SiS [Cmc2_1, #36] by rev-vdW-DF2 → volume 22.1 Å3/atom
Sc4NiPt3Pd4Zn2Cd2 [Fmm2] by MACE-MPA-0 (machine-learned potential) → volume 16.6 Å3/atom
B5N4As [I-4m2] by GFN1-xTB (tight binding) → volume 7.3 Å3/atom
Y2CS [P6_3/mmc, #194] by HSE06 → volume 19.1 Å3/atom
Au3O4 [P2_1/c, #14] by r²SCAN+rVV10 → volume 13.6 Å3/atom
NbVCr4 [F-43m, #216] by PET-OMat-S (machine-learned potential) → volume 13.3 Å3/atom
Hf4PdCu [P4/mmm] by PET-MAD-S 1.6 (machine-learned potential) → volume 18.9 Å3/atom
Cd3Hg2Te5 [Imm2, #44] by Stillinger-Weber (force field) → volume 33.9 Å3/atom
Pb8S2Te5Se [P2/m, #10] by r²SCAN → volume 32.0 Å3/atom
K4Pt2TeSe3 [Cm, #8] by MS-PBEl → volume 29.9 Å3/atom
Pb2SiGeO6 [Fm-3m, #225] by CAM-B3LYP → volume 10.8 Å3/atom
Sr3ZnNb2O9 [P-3m1, #164] by HSE06 → volume 12.9 Å3/atom